{"compound": "alpha-quartz SiO₂", "space_group": "P3₂21", "system": "S incorporated on the O sublattice complexed with a Si vacancy (SO–VSi), charge -2, atom: Si with 4 O at 1.64 to 1.90 Å and 1 S at 2.13 Å, 1.8 Å from the defect", "method": "r²SCAN", "ground-state q_Bader(Si) [e]": 3.13, "Δq_Bader(Si) relative to the pristine bulk [e]": -0.10}
{"compound": "silicon (111) surface with one CH₃ bonded to every outermost atom", "system": "surface Si atom (bonded to 3 Si, and to F of the adsorbate; 2.0 Å below the adsorbate-free surface's top heavy atom) beside reacted BF3 (split into CH3BF2 (with CH3 from the slab, with no bond to the surface) and F (on Si)), coverage 0.87 × 10¹⁴ cm⁻²", "method": "r2SCAN on r2SCAN+rVV10 geometries", "remark": "other products may be lower", "Bader atomic charge q(Si) in the electronic ground state [e]": 0.57, "final-state partial charge on Si from Bader analysis, including the charge of the core hole [e]": -0.38}
{"compound": "4H-SiC", "system": "N incorporated on the C sublattice complexed with O incorporated on the C sublattice (NC–OC), polytype 4H, defect charge +1, C position with 4-fold Si coordination at 1.89 Å", "method": "r²SCAN", "QTAIM charge of a single Si atom 1.8 Å away from the defect centre [e]": 2.06, "mean Bader charge per atom for 2 Si atoms lying 2.2 Å from the defect center [e]": 2.80, "mean Bader charge per atom for 2 C atoms lying 2.5 Å from the defect center [e]": -2.74, "mean Bader charge per atom for 2 Si atoms lying 2.5 Å from the defect center [e]": 2.81, "QTAIM charge of a single Si atom 3.1 Å away from the defect centre [e]": 2.80, "mean Bader charge per atom for 2 C atoms lying 3.5 Å from the defect center [e]": -2.71}
{"compound": "bare β-Si3N4(10-10)", "system": "surface Si atom (bonded to 3 N, and to Cl of the adsorbate; 0.4 Å above the adsorbate-free surface's top heavy atom; Si-N 1.68 to 1.74 Å, Si-adsorbate Cl 2.21 Å) beside reacted HfCl4 (split into Cl2Hf (on N and Si) and 2 × Cl (on Si)), coverage 0.76 per nm²", "method": "r2SCAN on r2SCAN+rVV10 geometries", "remark": "other products may be lower", "Bader atomic charge q(Si) in the electronic ground state [e]": 3.02, "final-state partial charge on Si from Bader analysis, including the charge of the core hole [e]": 2.83}